Computed values

Crystal, System, Functional, Remark, "Energy change from the stoichiometric interface (relative to O2 at 0 K, uncorrected) [eV per O removed]"
"TiN/o-HfO₂/TiN stack in short circuit ((001)-oriented Pca2_1 film, Ti-terminated (111) electrodes)", "8 cation planes thick, rock-salt TiN strained to fit the film, abrupt single-domain model, polarization counted from cubic fluorite, with 1 O removed for each outermost cation at its top interface, polarized away from the top interface", PBEsol with a finer k-mesh on r2SCAN+rVV10 geometries, not checked against measurements; an energy is sensitive to spin; includes any change in the interface's reconstruction, 5.37